Calculated properties

Si(110) whose top-layer Si atoms each carry one H, etch step OH(g) → OH (on the site's own Si and its neighbour Si), with the surface's Si-Si parted (the first reaction of OH• near the Si-Si back bond of (*Si)(*SiH)2Si(OH)), periodic surface cell, 1.25 nm² in area; transition-state theory on RPBE//r2SCAN+rVV10 (remark: r2SCAN+rVV10 missed its lab check on barriers; a barrierless path may exist; a lower path may exist; another bond may react more easily; semilocal DFT tends to lower or remove radicals' barriers); log10(k [s⁻¹]) from the initial minimum at 25 °C: 9.2; log10(k [s⁻¹]) from the initial minimum at 250 °C: 10.7; log10(k [s⁻¹]) from the initial minimum at 600 °C: 11.4
Ni(iPr-dad)2/SiH$_2$I$_2$ thermal ALD process for NiSi on NiSi(111) with mixed Ni/Si termination, doses: 10 Pa for 2 s then 100 Pa for 10 s, with 5 s purges, iPr-dad: 1,4-diisopropyl-1,4-diazabutadiene; a mean-field microkinetic model on rev-vdW-DF2 (worse than guessing on published processes) (remark: this model missed its lab check; growth from the precursor alone may be false; the model has no sink for the precursor's carbon, so any that stays limits growth; some by-products' volatility is assumed; no growth of NiSi, with solid Si3N4 favoured; that may be false, as this functional puts deposition too far uphill); net Ni GPC at 100 °C: 0.00 atoms/nm²; net Si GPC at 100 °C: 0.00 atoms/nm²
the second intermediate in the aqueous cleavage of the Si-Ge bond of Si(OH)2-Ge on an edge of a ten-atom cage cut from silicon and capped with H, as on a (100) face, with Si elsewhere (a cluster model of SiGe) by HF2⁻, 3 further explicit waters, etchant at 1 mol/L, associative path; at this point: with the bond broken and a new group on the center; ωB97M-V/SMD//B3LYP-D4; charge of the central Si in Knizia's intrinsic atomic orbital scheme: 1.60 e; partial charge on the leaving germanium from intrinsic atomic orbital analysis: -0.48 e; Wiberg bond index of the newly formed Si–F bond: 0.62
GaN, Ga-site Os, spin-1/2 center with charge 0, near-Cs symmetry; PBEsol on HSE06 geometries; total spin-up minus spin-down population of the Ga atoms: 0.15 electrons; total spin-up minus spin-down population of the N atoms: 0.33 electrons; total spin-up minus spin-down population of the Os atoms: 0.52 electrons